Calculated properties

CsLaSn2O6 (I-42m, No. 121) was studied in DFT-r2SCAN, where its electron effective mass equals 0.33 electron masses.
Within DFT-PBEsol, SrCaTi2O6 (Cmcm) (-2.25% biaxial strain in the (010) plane, other dimensions held) is found to have a calculated band gap of 2.26 eV.
HfTiSi4N8 (Pm, No. 6) was studied in DFT-PBEsol, where its density equals 4.525 g/cm³, its mean distance to the nearest neighbour equals 1.767 Å, its lattice constant a equals 7.774 Å, its lattice constant b equals 3.019 Å, its lattice constant c equals 7.789 Å and its β of the conventional cell equals 115.2 °.
Within PBE+D3(BJ), SnO (Pmn21, No. 31) (-0.5% uniaxial strain along [001]) is found to have an energy relative to the unstrained cell of 0.070 meV/atom and a uniaxial stress, positive in tension of -0.063 GPa.